According to ωB97X-D3(BJ), gaseous Ag(PH3)⁻ (singlet, in loosely held pieces, anion of: (phosphine)silver) has a zero-point energy of 0.669 eV, a lowest harmonic wavenumber of 46 cm-1 and a highest harmonic wavenumber of 2446 cm-1. According to ωB97X-D3(BJ), gaseous NCl2Br⁺ (doublet, cation of: bromodichloroamine) has a zero-point energy of 0.182 eV. According to ωB97X-D3(BJ), gaseous MoF5⁻ (triplet, anion of: molybdenum pentafluoride) has a zero-point energy of 0.270 eV, a lowest harmonic wavenumber of 137 cm-1 and a highest harmonic wavenumber of 670 cm-1. At the ωB97X-D3(BJ) level, gaseous TiOBr2 (name: dibromooxotitanium) shows a zero-point energy of 0.136 eV.